Task: estimate the PET-OMat-S (machine-learned potential) result for FeGa2 in Fm-3m (remark: not the ground state).
Answer: bulk modulus B0 58 GPa

Q: What does DFT (LDA) give for MgZrCo in Cmcm, No. 63?
A: The average DOS within approximately ±0.2 eV of the Fermi level is 0.637 states/eV per atom.